DFT results

At the HSE level, SrAg2PbS4 [I-42m] (-0.75% uniaxial strain along [100]) (remark: doubtful: the cells may differ in a second way, such as a distortion that only some of them made, so their differences needn't come from the stated change) shows a DOS within ~0.2 eV of EF of 0.325 states/eV per atom, an E(ε) − E(0) of -1.374 meV atom⁻¹ and a uniaxial tensile stress (negative in compression) of -0.368 GPa. According to HSE, Li3Au3H4F2 [Cm, monoclinic] has a theoretical VBM–CBM gap of 2.02 eV. In experiments on AgCl (Fm-3m), the band gap is 3.2 eV (rock-salt, 300 K, indirect). At the r²SCAN level, rock-salt AgCl [Fm-3m] shows a theoretical VBM–CBM gap of 1.48 eV. At the HISS+SOC level, CsK3AuCl3 [Pm-3m, cubic] (ε_biax = -1.5% in the (111) plane) shows a theoretical direct band gap of 4.524 eV. According to HSEsol+SOC, Ge5SSe3Te [R3m] (at 6 GPa) has a volume of 20.3 A^3/atom. According to PET-OMat-S (machine-learned potential), Ta2WTi2C5 [P3m1, trigonal] (remark: doubtful: the cell is unstable against strain in DFT) has a Hill-averaged shear modulus GH of 68.28 GPa, a polycrystalline Young's modulus (Hill) of 188.5 GPa, an elastic stiffness coefficient c11 of 461.9 GPa, an elastic stiffness coefficient c12 of 143.3 GPa, an elastic stiffness coefficient c13 of 132.7 GPa and an elastic stiffness coefficient c33 of 650.6 GPa. According to DD-RSH-CAM, LuTaO4 [P2/c, monoclinic] (uniaxial strain ∥ [010]: +2.4%, transverse dimensions constant) has a theoretical direct band gap of 7.411 eV. According to GGA-PBEsol, ordered Cs0.5K0.5CdP [P-3m1, trigonal] has a bulk modulus B0 of 33 GPa. At the HSEsol+SOC level, WTiMo2S8 [P-6m2] shows a DOS within ~0.4 eV of EF of 0.094 states/eV per atom. At the GGA-PBEsol level, RbK2I3 [P-3m1, trigonal] shows a bulk modulus B0 of 12 GPa. According to HSE, Sr2NiCuAs2 [P-6m2] has a lowest ω_opt(Γ) (< 0 if imaginary) of 75.65 cm⁻¹. At the MS1 level, BaCa4Bi2O2 [Pmm2, orthorhombic] shows a formation enthalpy of -1.76 eV/atom. According to r²SCAN, BaNiSO [Cmcm, orthorhombic] has a volume of 18.5 A^3/atom. At the SCAN+rVV10 level, ordered Hg0.4Zn0.6S0.4Te0.6 [R3m, rhombohedral] (remark: doubtful: it includes the strain energy of another functional's geometry) shows a formation enthalpy of -0.37 eV/atom. At the GW (G0W0@HSE06) level, ordered Mg0.75Hg0.25S0.5Se0.5 [R3m, rhombohedral] shows a theoretical VBM–CBM gap of 2.60 eV. According to HSE, NaFeO3 [R-3, rhombohedral] has a theoretical direct band gap of 2.856 eV and a largest atomic spin magnetic moment of 2.720 μ_B.